| formula | system | functional | final-state Al–N bond length (new bond) [Å] |
|---|---|---|---|
| β-Si3N4(0001) with NH2 at 6.0 × 10¹⁴ cm⁻² and NH at 6.0 × 10¹⁴ cm⁻² | reaction N-H* + Al(OiPr)3 → N-Al(OiPr)2* + iPrOH (first ligand exchange), in-plane supercell area of 1.50 nm² | r2SCAN+rVV10 | 1.77 |
| AlN(10-10), with one NH2 on each top Al and one H on each top N | reaction N-H* + AlH3(NEtMe2) → N-AlH2(NEtMe2)* + H2 (first ligand exchange), 0.93 nm² cell | r2SCAN+rVV10 | 1.92 |